Computed values

Compound, System, Functional, Result
aqueous [MoO3(C2H4NO2)2]²⁻, "distorted octahedral, singlet, ligand bound by 2 amine N and 1 carboxyl O; ligand, in any protonation state: glycinate", ωB97M-V/SMD//B3LYP-D4 with no outer waters, Wiberg bond index (WBI) for Mo–O(carboxyl) 0.29; lowest Wiberg bond order from Mo to the ligand's amine N 0.23; highest Wiberg bond order from Mo to the ligand's amine N 0.27; smallest Mo–O(oxo) WBI 1.47; largest Wiberg index of the Mo–oxido bonds 1.50
aqueous [MoO2(C2H3O2)(OH)(H2O)2], "distorted octahedral, singlet, ligand bound by 1 carboxyl O; ligand, in any protonation state: acetate", ωB97M-V/SMD//B3LYP-D4 with no outer waters, Wiberg bond index (WBI) for Mo–O(carboxyl) 0.48; WBI(Mo–O_oxo) 1.76; Mo–OH Wiberg bond index 0.80; smallest WBI between Mo and a coordinated water molecule 0.18; largest Mo–water Wiberg bond order 0.21
[MoO2(C6H4NO2)(OH)(H2O)](aq), "distorted octahedral, singlet, ligand bound by 1 carboxyl O and 1 ring N; ligand, in any protonation state: picolinate", ωB97M-V/SMD//B3LYP-D4 with no outer waters, Wiberg bond index (WBI) for Mo–O(carboxyl) 0.47; Wiberg bond index (WBI) for Mo–N(ligand ring) 0.27; smallest Mo–O(oxo) WBI 1.70; largest Wiberg index of the Mo–oxido bonds 1.78; Mo–OH Wiberg bond index 0.80; molybdenum–water Wiberg bond order (WBO) 0.16